Q: What does LAK with a full core hole on r2SCAN geometries give for an O atom (neighbours Ga at 1.86 Å (which has 3 O), Zn at 1.87 Å (4 O), In at 2.06 Å (6 O); 2.84 Å from the defect) at an O vacancy (charge 0; the missing O was bonded to 1 In, 1 Ga and 1 Zn; nearest metals Ga at 1.4 Å, Zn at 1.8 Å, In at 2.2 Å, Zn at 3.0 Å and In at 3.5 Å) in amorphous InGaZnO4 with a low mass density of 5.24 g cm⁻³ (broadening = 1 eV, energy calibrated to expt. ZnO peak) (remark: such values missed their lab check; a learned potential made the glass)?
A: The rising-edge energy at 0.25 Mb in the O K-edge absorption spectrum is 531.86 eV, the spectral centroid E_c of the oxygen K-edge absorption in the range 528 to 548 eV is 538.53 eV, the location of the 1st of 2 maxima in the O K-edge absorption cross-section is 534.0 eV and the photon energy of O K-edge absorption peak 2 of 2 is 539.2 eV.